Computed values

With GGA-PBEsol, we obtain for Cu₄PdZn₃ (Im3̄m, No. 229) (remark: doubtful: the cell and its end members may not have kept one structure) a mixing enthalpy with respect to Pm3̄m PdCu and Pm3̄m ZnCu of -37.67 meV atom⁻¹.